DFT results

At the LAK ΔSCF on r2SCAN geometries level, a Hf atom (bonded to 4 O at 2.00 to 2.17 Å, 1 H at 2.24 Å and 1 Ti at 2.96 Å; bonded to the added H; 2.8 Å into the orthorhombic Hf0.5Zr0.5O2 from the electrode's outer plane that the polarization points away from) at interstitial H (1.8 Å into the orthorhombic Hf0.5Zr0.5O2 from the electrode's outer plane that the polarization points away from) in a stack of TiN(111)/Hf0.5Zr0.5O2/TiN(111) heterostructure with an orthorhombic Hf0.5Zr0.5O2 layer (remark: atoms' shifts narrowly missed their lab check; one small model of the interface; the stack's own moments are left out; a final state screened by an electron from the metal, up to 1 eV under the poorly screened one; the oxide's binding energies are probably too high) shows a difference of the Hf 4f binding energy from that of gaseous HfF4 (the solid's counted from the Fermi level, and the gas's from the vacuum level) of -8.84 eV.
At the r2SCAN ΔSCF level, a Hf atom (bonded to 6 O at 2.01 to 2.23 Å and 1 Pt at 3.43 Å; 2.2 Å from the defect's centre; 2.6 Å into the monoclinic HfO2(010) from the electrode's outer plane) at an O vacancy (4.1 Å into the monoclinic HfO2(010) from the electrode's outer plane) in a stack of Pt(111)/m-HfO2(010)/Pt(111) MIM stack (remark: atoms' shifts narrowly missed their lab check; one small model of the interface; atoms move off their sites; the defect has rebonded away from its first site; the oxide's binding energies are probably too high) shows a difference of the Hf 4f binding energy from that of gaseous HfF4 (the solid's counted from the Fermi level, and the gas's from the vacuum level) of -9.10 eV.